GFN1-xTB (tight binding) gives a neutral Pt-on-S antisite in Pt3S2Se4 [C2/m] (27-atom cell) a DOS within ~0.4 eV of EF of 0.293 states/eV per atom. PBEsol predicts that the (10-10) surface of MnFeTe2 [P-3m1] (10.6 Å film) has a nearest-neighbor distance averaged over all atoms of 2.567 Å, a height difference between the highest and lowest nuclei in the film of 9.506 Å and a shortest nearest-neighbor distance of 2.476 Å. PBEsol predicts that the (100) facet of ordered CdS0.4Se0.4Te0.2 [I-4m2, no. 119] (film 8.6 angstroms in thickness) has a VBM depth below vacuum of 5.4 eV. revPBE+D3(BJ) gives Al5InAs2P4 [P1] (remark: doubtful: it includes the strain energy of another functional's geometry) an enthalpy of mixing ΔH_mix from the Cm end members Al5InP6 and Al5InAs6 of 2.273 meV/atom. MACE-MPA-0 (machine-learned potential) gives a neutral tungsten vacancy (6-fold site) in tungsten arsenide (W2As3) [C2/m, no. 12] (supercell of 30 atoms, under arsenic-rich conditions) a ΔEf of 1.3 eV. LDA predicts that germanium substituting for antimony in chalcopyrite-type zinc tin antimonide (1-in-16 replacement) (remark: doubtful: it includes the strain energy of another functional's geometry) has an energy of substitution of 0.5 eV. HSE06@PBE predicts that GaAl5P2As4 [Cm] has a computed largest energy gap near the Fermi level of 2.067 eV and a computed energy of the lowest unoccupied state relative to the highest occupied state of 2.067 eV. PET-OMat-S (machine-learned potential) gives indium scandium aluminum nitride (In2Sc3AlN6) [Cm, no. 8] an atomic volume of 12 A^3/atom. revPBE predicts that a neutral lithium vacancy in Suzuki phase Li6MgF8 (supercell size: 30 atoms) has a net spin magnetisation per cell of 1 μB and a maximum local spin moment of 0.127 μB. PBEsol predicts that the (100) facet of hafnium cobalt nickel silicide (HfCoNiSi2) [I-4m2, no. 119] (film 5.5 angstroms in thickness) has an E_surf of 2.6 J m-2. PBEsol predicts that Zn substituting for Al (next to 2 N) in In2Al2N3P [Pmm2] (1 in 8) has an energy of substitution of 1.3 eV. PBE gives Li3TlTe3 [Pm-3m] a computed energy gap of 0.0 eV. LDA gives europium substituting for potassium in potassium scandium oxide (KScO2) [R-3m, no. 166] (1-in-7 replacement) an a of 3.179 Å, a cell parameter along the c axis of 17.61 Å, a mean dopant–neighbour distance over the 6 closest atoms of 2.522 Å and a ΔV/V (per-atom volumes) of -1.263 %. r2SCAN predicts that the (010) surface of BaSeS [Cc] (9.8 Å film) has a conduction band minimum below the vacuum level of 3.0 eV. PBE predicts that a neutral C-on-P antisite in Nb4BCP2 [P-3m1] (32-atom cell, from the pure elements) (remark: doubtful: it includes the strain energy of another functional's geometry) has a ΔEf of 2.1 eV. LDA gives a neutral silicon vacancy (site 2 of 8) in GeSi2 [Cm, no. 8] (supercell size: 36 atoms) (remark: doubtful) a net spin magnetisation per cell of 0.277 μB and a maximum local spin moment of 0.084 μB.